DFT results

Within rev-vdW-DF2, Sn3Si3C4Ge2 (P3m1) is found to have a volume of 17.1 Å³/atom.